formula & space group & system & functional & remark & result \\
\hline
C49 TiSi2 & Cmcm & (001) surface, 7.2 Å film & DFT (PBEsol) & doubtful & density of electronic states g(E) within roughly 0.2 eV on either side of the Fermi level 0.462 states/eV per atom \\
Mg$_{3}$Se$_{2}$S & Cmc2$_{1}$ & (010) surface plane, 7.2 Å film & DFT (PBEsol) & - & conduction band minimum below the vacuum level 3.49 eV \\
beta-germanium nitride & - & Va$_{\mathrm{N}}^{0}$ (site 2 of 2), 28-atom cell, N-rich & WC & doubtful: it includes the strain energy of another functional's geometry & ΔE$_{f}$ 2.88 eV \\
inverse Heusler Mn$_{2}$RuSi & - & (110) surface plane, 8.1 Å film & DFT (PBEsol) & doubtful & average nearest-neighbour interatomic distance 2.438 Å; geometric slab thickness excluding atomic radii 6.236 Å; minimum distance between any two atoms 2.392 Å \\
ZrTiP2Cl2 & Pm & - & MACE-MPA-0+D3(BJ) (machine-learned potential) & - & wavenumber of the lowest-lying optical phonon at the Brillouin zone centre (negative if imaginary) 83.21 1/cm \\
Na4MgTe2Cl2 & I4/mmm & - & DFT (PBE) & - & bulk modulus K 25 GPa \\
TiNbCN & P4/mmm & (110) surface plane, 4.3 Å film & DFT (PBEsol) & - & work function φ 3.11 eV \\
MgZn$_{2}$O$_{3}$ & Imm2 & (010) surface plane, 19.4 Å film & DFT (PBEsol) & - & specific surface energy 1.07 J/m2 \\